* WIrCo2 [Cmcm, #63]: mBEEF (remark: doubtful: it includes the strain energy of another functional's geometry) E_form -0.2 eV per atom
* HfZrVS6 [R3]: PBEsol (remark: doubtful: it includes the strain energy of another functional's geometry) E_form -1.3 eV per atom
* BaIr2Sn2 [Fddd, #70]: HSE06 (remark: doubtful: it includes the strain energy of another functional's geometry) E_form -0.5 eV per atom
* NaCuAgPS4 [I-4, #82]: BEEF-vdW E_form -0.5 eV per atom